Calculated properties

Task: estimate the PET-OMat-S+D3(BJ) (machine-learned potential) result for a neutral Hf interstitial in Hf4SSe7 (Pm) (24-atom cell, from the pure elements).
Answer: ΔEf -1.2 eV

Q: What does r²SCAN+rVV10 give for the neutral point defect Vac_Ta in TaSn2 (I4/mcm, No. 140) (Sn-rich limit, 24-atom supercell)?
A: The ΔEf is 1.4 eV.

Q: What does MS-PBEl give for the (100) Cs2TcBr4I2 surface (I4/mmm, No. 139) (7.8-Å-thick slab)?
A: The density of electronic states g(E) within roughly 0.2 eV on either side of the Fermi level is 1.604 states/eV per atom.

Task: estimate the PBEsol result for the (110) surface of HfZr2Cu (P4/mmm) (4.4 Å film).
Answer: WF 3.9 eV

Q: What does r2SCAN give for the neutral point defect Va_O (site 1 of 3) in V3O7 (Pmmn, No. 59) (supercell size: 40 atoms)?
A: The total spin moment per cell is 6 μB and the largest local spin magnetic moment μ_spin is 1.171 μB.

Task: estimate the r²SCAN+D3(BJ)-ATM result for a two-dimensional (2D) nanosheet of Bi2Sb4Se3Te6 (Cm, No. 8) (number of layers: 2) (remark: doubtful).
Answer: ionization energy 5.1 eV

Q: What does r²SCAN+rVV10 give for the point defect Li_Si (6-fold site) in BaSi4O9 (P-6c2, No. 188) (1 of 8 replaced)?
A: The total spin moment per cell is 3 μB and the largest local spin magnetic moment μ_spin is 0.344 μB.

Task: estimate the LDA result for Zr substituting for Ti in TiW2 (Fd-3m) (1 in 8).
Answer: density of electronic states g(E) within roughly 0.4 eV on either side of the Fermi level 0.549 states/eV per atom

Task: estimate the r²SCAN+D3(BJ) result for a two-dimensional (2D) nanosheet of Ga2SnI6 (R3, No. 146) (1 monolayer).
Answer: cleavage energy Ecl 0.2 J/m^2

Task: estimate the PBEsol result for Zn7S3Se4 (Imm2, No. 44).
Answer: directional harmonic mean hole mass ⟨1/mh*⟩⁻¹ 0.302 m_e

Task: estimate the HISS result for NpOs2Si2 (I4/mmm).
Answer: magnetic moment per atom 0.8 μB per atom

Q: What does PET-MAD-S 1.6 (machine-learned potential) give for the neutral point defect Vac_Cs in CsAuTe2Se (C2/c, No. 15) (40 atoms per supercell, pure elements as reference)?
A: The ΔEf is 3.1 eV.